DFT results

cubic Rh in No. 225, hop of a single Zr impurity into an adjacent Rh vacancy, d = 2.69 Å, Δ(x, y, z) = (0, 0.5, 0.5) in fractional coordinates
functional: r²SCAN + a wind-force scattering model
remark: this method missed its lab check; its sign is often wrong in transition metals
electron-wind coefficient K = Z*_wind ρ for current along the jump (negative for a push along the electron flow): 65 micro-ohm cm

surface-fluorinated monoclinic HfO₂(1̄11) (F coverage: 18.3 atoms/nm²), reaction Hf* + 4 F* + 4 Sn(acac)2(g) → Hf vacancy + Hf(acac)4(g) + 4 SnF(acac)(g) at a top Hf atom (originally bonded to already come out onto the surface, 6.3 Å from its site, and has 6 F), restructured surface, 1.31 nm² supercell
functional: r²SCAN+rVV10
remark: this method missed its lab check on which materials etch; the surface has many rebuilt forms, and lower ones may exist; the surface is metastable, as it has a lower form
total reaction energy per atom removed: 1.90 eV

a-SiO₂ (4.1 OH/nm²), reaction [C2H3O2]* + Mo(NtBu)2(NMe2)2 → NMe2* + [C2H3O2]Mo(NtBu)2(NMe2) (Mo(NtBu)2(NMe2)2 = bis(tert-butylimido)bis(dimethylamido)molybdenum) at a full inhibitor layer of acetic acid (bound by AcOH + OH* → C2H3O2* + H2O; 3.4 per nm²), less one molecule per cell,, lateral cell area 1.45 nm², under 10 Pa of gas
functional: transition-state theory on HSE06-D3(BJ)//r²SCAN+rVV10
remark: not checked against measurements; an unconfirmed saddle; one patch of a glass that a learned potential made; the separated products may be too high; the slab has a lower form; with estimated vibrations
log10(net TOF / s⁻¹) at 150 °C, without competing reactions: -5.0
log10(net TOF / s⁻¹) at 250 °C, without competing reactions: -4.7
log10(net TOF / s⁻¹) at 350 °C, without competing reactions: -4.5

unsupported 5-cation-layer HfO₂ (1̄11) slab cleaved from the monoclinic P21/c phase, 3 H₂O(ads) per side per cell, cell area 44 Å²
functional: PBEsol on r²SCAN+rVV10 geometries
remark: not checked against measurements
relative energy ΔE taking the bulk m-phase (P21/c) and isolated H₂O at 0 K as zero: -55.0 meV per cation

a 2-atom Cu cluster on TiN(111), with a full layer of O in the places of the next N, and H on one O in three, lowest form found, unreacted with the surface
functional: RPBE
remark: the same calculation in r2SCAN+rVV10 missed its lab check; an idealized termination
E_f/atom, referenced to the bulk metal: 1.66 eV
E_b/n relative to isolated gas-phase atoms (positive = bound): 1.38 eV

orthorhombic La₃Pd₄Zn₄ in No. 71, crystal structure from r²SCAN, cell edges a, b, c in order of increasing length
functional: DFT-PBEsol
Sharvin conductance per unit area through the (001) plane: 0.327 ×10¹⁵ S/m²
Sharvin conductance per unit area through the (100) plane: 0.499 ×10¹⁵ S/m²
Sharvin conductance per unit area through the (010) plane: 0.397 ×10¹⁵ S/m²
Sharvin conductance per unit area through the (110) plane: 0.493 ×10¹⁵ S/m²
Sharvin conductance per unit area through the (101) plane: 0.492 ×10¹⁵ S/m²
Sharvin conductance per unit area through the (011) plane: 0.385 ×10¹⁵ S/m²

single Ru adatom on the W(110) surface whose outermost layer is one-quarter Cr
functional: DFT-PBEsol
remark: not checked against measurements; the added element's arrangement is assumed
surface migration energy by the hopping mechanism, easiest direction: 1.140 eV

MoOF₄(a) + BH₂(a) → MoOF₃(a) + BH₂F(a) on a Mo(110) surface
functional: rev-vdW-DF2
d(Mo–F) at the transition state for the bond being cleaved: 2.31 Å
TS F···B distance (bond formation): 2.03 Å
absolute value of the transition-state imaginary frequency, frozen slab: 279 cm⁻¹
q_Bader(ads) at the TS: -1.97 e
ZPVE correction to the forward barrier height: 0.01 eV

Al₂O₃, primary knock-on oxygen atom, corundum-type, 4-fold Al coordination, 190-atom cell, T = 0 K, single 24.8 eV recoil event along [-0.2 -0.8 1 -0.17], 61° from the vector to a bonded neighbor, aimed to pass 0.9 Å from the Al atom 3.1 Å ahead
functional: HSE06 on r²SCAN geometries
remark: not checked against measurements
maximum potential energy along the trajectory relative to the perfect crystal: 19.76 eV

reaction in which Cl₂ in water oxidizes the indium–phosphorus bond of the InP model cluster In(OH)₂(H₂O)-PH₂, stepwise oxidation mechanism, 3 additional explicit waters, etchant concentration 1 mol/L
functional: LC-ωPBE-D3(BJ)/SMD//B3LYP-D4
remark: this method missed its lab check; rough, as its top isn't a saddle; the metal has fewer neighbors than in many solids, so may react far more easily than its film; the metal may hold too few waters; ωB97M-V's barriers on metals are below measured ones
Δ‡G at 25 °C (greatest increase from the reactants or any preceding local minimum): 8.1 kJ mol⁻¹
log10 of the Eyring rate constant per bond (s⁻¹) at 25 °C and 1 M etchant: 11.4

gas-phase reaction WBr5 + SiH4 → WHBr4 + SiH3Br
functional: CCSD(T)//PBE0-D3(BJ)
remark: not checked against measurements; spin-orbit coupling is treated only roughly
one-step enthalpic barrier at 298 K, measured from the isolated reactants: 57.9 kJ mol⁻¹

gaseous BMe2(OSiH3), name: dimethyl(siloxy)borane
functional: CCSD(T)//ωB97X-D3(BJ)
remark: not checked against measurements
first vertical ionization energy: 10.54 eV
adiabatic ionization potential: 9.59 eV